Computed values

DD-RSH-CAM run on SrBi₂ZrO₆ (No. 148), with the lattice vectors of CaBi₂ZrO₆ finished: calculated VBM–CBM gap = 4.29 eV